Computed values

Y3PdIn2Al3 [P31m, no. 157], neutral palladium antisite on the yttrium site (PdY), 27 atoms per supercell, pure elements as reference | DFT (PBEsol) | defect formation energy: 2.01 eV
HfCoGe [P4/nmm], neutral Ge vacancy, 24-atom cell, from the pure elements | PET-OMat-S (machine-learned potential) | defect formation energy: 3.23 eV
Au5Cu3Sn8 [P-3m1, no. 164], neutral boron interstitial (B_{i}), 48 atoms per supercell, pure elements as reference | DFT (r2SCAN) (remark: doubtful) | defect formation energy: 2.97 eV
CsO4Br [I41/amd], neutral O vacancy, 24-atom cell, from the pure elements | SCAN (remark: doubtful: it includes the strain energy of another functional's geometry) | defect formation energy: -0.53 eV
Mg14InBi [P-6m2], neutral Mg vacancy (next to 2 In and 10 Mg), 48-atom cell, from the pure elements | r2SCAN+SOC (remark: doubtful: it includes the strain energy of another functional's geometry) | defect formation energy: 0.62 eV
MoRu7Co2 [Cm, no. 8], neutral cobalt vacancy defect (VCo) (site 1 of 2), 30 atoms per supercell, pure elements as reference | DFT (PBEsol) | defect formation energy: 2.62 eV
Mo2Ru2CN [Pm, no. 6], neutral nitrogen antisite on the ruthenium site (NRu) (next to 2 C and 1 N), 36 atoms per supercell, pure elements as reference | hybrid DFT (HSE06) (remark: doubtful: it includes the strain energy of another functional's geometry) | defect formation energy: 1.77 eV
HfTi2AlN [Cmcm, no. 63], neutral boron interstitial (B_{i}), 30 atoms per supercell, pure elements as reference | DFT (PBEsol) | defect formation energy: 0.74 eV
TiPt4S10 [P-3m1, no. 164], neutral platinum vacancy defect (VPt) (site 1 of 2), 45 atoms per supercell, pure elements as reference | r2SCAN+D3(BJ) | defect formation energy: 5.25 eV
Ca2Zn3Ga4Al [P-4m2], neutral Zn interstitial, 30-atom cell, from the pure elements | DFT (PBEsol) (remark: doubtful) | defect formation energy: 1.63 eV
PbSnS2 [P3m1], neutral Pb vacancy, 36-atom cell, from the pure elements | DFT-LDA | defect formation energy: 0.95 eV
Mg14NbGa [P-6m2, no. 187], neutral oxygen interstitial (O_{i}), 32 atoms per supercell, pure elements as reference | SevenNet-l3i5 (machine-learned potential) | defect formation energy: -4.58 eV